{"compound": "a-GaZnO (Ga:Zn = 2:1)", "system": "Zn atom (neighbours O at 1.92, 1.96, 1.97 and 1.98 Å; nearest metal Ga at 2.87 Å; 4.61 Å from the defect) at an O vacancy (charge +1; the missing O was bonded to 3 Ga; nearest metals Ga at 1.6 Å, Ga at 1.9 Å, Ga at 2.1 Å, Zn at 3.2 Å and Ga at 3.2 Å)", "method": "r²SCAN", "remark": "a learned potential made the glass; this form is never the stable one in HSE06", "spin-up minus spin-down s-electron count in the atomic PAW sphere [electrons]": 0.002, "p-projected spin density integrated over the atomic PAW sphere [electrons]": 0.004, "d-orbital spin population in the atom's PAW sphere [electrons]": 0.005}
{"compound": "low-density a-InGaZnO4 (ρ = 5.53 g/cm³)", "system": "O atom (bonded to 1 In, 1 Ga and 2 Zn; 3.01 Å from the defect) at interstitial H (charge -1; as H on metal; nearest metals Zn at 1.7 Å, Zn at 1.9 Å, Zn at 2.1 Å, Ga at 2.7 Å and Zn at 2.7 Å)", "method": "HSE06 on r2SCAN geometries", "remark": "such values missed their lab check; a learned potential made the glass; usually not the lowest form at this charge", "oxygen-17 quadrupolar coupling C_Q [MHz]": 3.55}
{"compound": "antipolar orthorhombic HfO2 (Pbca) with 6.25 cat.% Y, 3.12 cat.% Ce and charge-compensating oxygen vacancies (1.56% of O sites)", "system": "zero external stress, random alloy modelled by one Hf29Y2CeO63 SQS", "method": "HSE06 on r2SCAN+rVV10 geometries", "remark": "not checked against measurements", "energy of the highest filled state with respect to the polar Pca2_1 phase's, with the anions as the alignment reference [eV]": -0.09, "conduction band minimum relative to that of the polar Pca21 phase (aligned at the anions) [eV]": -0.05}
{"compound": "the gas-phase reaction Si(CH3)3(N(CH3)2) + Si(O)(OSiH3)2 → Si(CH3)3(OSi(OSiH3)2(N(CH3)2))", "system": "second reactant: a molecular model of a silanone, which is an Si=O; surface modeled: silica", "method": "ωB97X-D3(BJ)", "Si···N separation in the product after cleavage of this bond [Å]": 3.76, "MBO of the broken Si–N bond in the product": 0.00, "Si-O distance in the product (new bond) [Å]": 1.66, "Mayer bond order of the product's new silicon–oxygen bond": 1.05, "Si-N distance in the product (new bond) [Å]": 1.69, "Mayer bond order of the product's new silicon–nitrogen bond": 1.22}
{"compound": "alpha-AlF3 (01-12) slab with one surplus AlF3 formula unit on the surface", "system": "reaction AlBr3* → AlBr3(g) at the added Al atom (originally bonded to 5 F), simulation cell with a 1.92 nm² cross-section parallel to the surface", "method": "RPBE//r2SCAN+rVV10", "remark": "not checked against measurements; a state may be metastable", "energy required for desorption of the etch product [eV]": 0.94}
{"compound": "B-diniobium pentoxide", "system": "W at the Nb position", "method": "r²SCAN", "remark": "this charge state isn't settled", "nearest-neighbour distance dNN of W (neighbour: O), charge 0 [Å]": 1.75, "W displacement from the ideal lattice site, charge state 0 [Å]": 0.08}
{"compound": "the reaction CN* → C* + N* on Rh(111) precovered with 4.0 C per nm²", "system": "1.01 nm² cell", "method": "harmonic transition-state theory on r2SCAN+rVV10//rev-vdW-DF2", "remark": "the same calculation in rev-vdW-DF2 missed its lab check on clean surfaces' barriers; the layer rearranges into a higher form than its reference, and a lower one may exist; the slab's lower magnetic state isn't used", "log10 of the forward rate constant in s⁻¹ at 200 °C": -8.2, "log10 of the forward rate constant in s⁻¹ at 300 °C": -4.8, "log10 of the forward rate constant in s⁻¹ at 400 °C": -2.3}
{"compound": "cyclo[CCCH(O)CHCH]* → CCHCHCH(C)O* on Ir(211)", "method": "r2SCAN+rVV10//rev-vdW-DF2", "remark": "the same calculation in rev-vdW-DF2 missed its lab check", "Ea from the adsorbed reactant [eV]": 0.86}
{"compound": "slab model of the orthorhombic Pca21 Hf0.5Zr0.5O2 (100) surface (free-standing, 2 cation layers)", "system": "polar axis along c, alternating Hf and Zr planes, clean surfaces labeled by the as-cut polarization", "method": "HSE06 on r2SCAN+rVV10 geometries", "remark": "not checked against measurements; the film left that phase as it relaxed, and what it became depends on the search; the k-mesh can miss a band edge", "ionization energy (IE) of the surface toward which the polarization points [eV]": 8.31, "IP on the negative side of the polarization [eV]": 8.31, "EA of the positively polarized surface [eV]": 2.86, "electron affinity (EA) on the face with negative polarisation charge [eV]": 2.87, "calculated VBM–CBM gap (counting any surface states) [eV]": 5.5}
{"compound": "YMgCu4", "space_group": "F-43m", "system": "r2SCAN structure", "method": "PBEsol + Boltzmann transport with a constant mean free path", "remark": "the same calculation in r2SCAN missed its lab check", "ordinary Hall coefficient R0 in the weak-field limit at 295 K (negative for electron-like carriers) [×10⁻¹⁰ m³/C]": -0.867}
{"compound": "Ga2O3", "space_group": "C2/m", "system": "β-gallia-type structure, axes b < c < a, β = 104°, in hydrostatic tension", "method": "r²SCAN", "remark": "past the peak, where the crystal may have given way; past the first instability in r2SCAN", "length of the most stretched Ga–O bond at 5% mean linear strain [Å]": 3.006}
{"compound": "the aqueous equilibrium [Ru(C6H5O2)(H2O)4]²⁺ ⇌ [Ru(C6H4O2)(H2O)4]⁺ + H⁺", "system": "ligand, in any protonation state: catecholate", "method": "PBE0-D3(BJ)/SMD//B3LYP-D4 with no outer waters and a literature proton hydration energy", "remark": "the same calculation in ωB97M-V/SMD missed its lab check; the method's mean absolute error on like measurements is 4.1 log units", "pK_a at 25 °C": -2.9}